Calculated properties

| Compound | Symmetry | Theory | Remark | E_f [eV per atom] |
|---|---|---|---|---|
| Ti3Ta3C4 | P3m1, no. 156 | r²SCAN | - | -0.68 |
| monoclinic CoGe | C2/m, no. 12 | SevenNet-l3i5 (machine-learned potential) | - | -0.25 |
| La2Sn2O5Se2 | I4/mmm | AM05 | doubtful: it includes the strain energy of another functional's geometry | -2.02 |
| In3Al5As3Sb5 | R3m | PBEsol | - | -0.14 |
| Mg3Y3PtCuAl | P-6, no. 174 | BEEF-vdW | - | -0.50 |
| Cr3W3Ge2 | R32 | LDA | doubtful: it includes the strain energy of another functional's geometry | -0.02 |
| Li4Cu5 | I4/mmm, no. 139 | SG4 | - | 0.03 |
| Ti2PdAg | Fm-3m, no. 225 | r²SCAN-L | - | -0.12 |
| Pb4O2TeSe | Amm2, no. 38 | PBEsol | - | -0.64 |
| Nb2Mn3Co | R-3m, no. 166 | SevenNet-0 (machine-learned potential) | - | -0.15 |
| ScTa2In3 | Cmmm, no. 65 | PBEsol | - | -0.02 |
| La2SbO2 | I4/mmm, no. 139 | r²SCAN | - | -3.01 |